Computed values

crystal & symmetry & functional & result \\
\hline
triclinic Rb2SrPu3O12 & P-1 & r2SCAN & mean electron effective mass 7.70 m_e \\
Mg2Pd9As & P4/mmm & r2SCAN & permittivity at 633 nm (ε1) -6.7; permittivity at 633 nm (ε2) 26 \\
tetragonal Th2Cu & I4/mcm & r2SCAN & quadrupole coupling size (Cu) 2.09 MHz; highest NQR line (Cu) 1.05 MHz \\
monoclinic Y6PSe2S3 & C2/m & r2SCAN & states at the Fermi level per eV per atom of its element (Y 4d) 0.62; states at the Fermi level per eV per atom of its element (P 3p) 0.076; states at the Fermi level per eV per atom of its element (Se 4p) 0.073; states at the Fermi level per eV per atom of its element (S 3p) 0.053 \\
LaYZr2O7 & Imma & r²SCAN shifted to the HSE06 gap & refractive index at long wavelengths 2.02; electronic permittivity 4.09; refractive index at 589 nm 2.06; birefringence at long wavelengths 0.002; birefringence at 589 nm 0.003; Abbe number 40 \\
Mg2Ag6Ga & P42/mnm & r2SCAN & nearest neighbours (Ag–Ga) 2.71 Å; nearest neighbours (Mg–Ag) 2.81 Å \\
TlHgVCl4 & P21/m & r²SCAN+U+rVV10 & electrons per atom (filled shells, Tl 6s) 2.0; band centre from the valence band top (filled shells, Tl 6s) -4.27 eV; electrons per atom (filled shells, Tl 6p) 0.8; electrons per atom (filled shells, Hg 5d) 10; band centre from the valence band top (filled shells, Hg 5d) -4.60 eV; electrons per atom (filled shells, V 3d) 3.4 \\
orthorhombic KN5 & Pnma & r2SCAN & mean electron effective mass 11.00 m_e \\
tetragonal Ba2Zn5Ga3 & P-4m2 & r2SCAN & states at the Fermi level per eV per atom of its element (Ba 5d) 0.96; states at the Fermi level per eV per atom of its element (Zn 3d) 0.009; states at the Fermi level per eV per atom of its element (Ga 4s) 0.053; states at the Fermi level per eV per atom of its element (Ga 4p) 0.46 \\
orthorhombic NaAg2Br2Cl & Cmc21 & r²SCAN+rVV10 shifted to the HSE06 gap & onset of direct absorption at 1 per μm 3.30 eV; calculated onset above band gap 0.02 eV; onset of direct absorption at 10 per μm 4.71 eV; direct absorption at 589 nm 0.00 per μm; efficiency of an ideal solar cell 0.5 μm thick by direct absorption 2.2 % \\
Mg2NiZn3 & R-3m & r2SCAN & electrons per atom (filled shells, Ni 3d) 9.1; band centre from the Fermi level (filled shells, Ni 3d) -1.67 eV; electrons per atom (filled shells, Zn 3d) 10; band centre from the Fermi level (filled shells, Zn 3d) -7.65 eV \\
trigonal Rb3CaHg2F9 & P-3m1 & r2SCAN & mean electron effective mass 0.56 m_e \\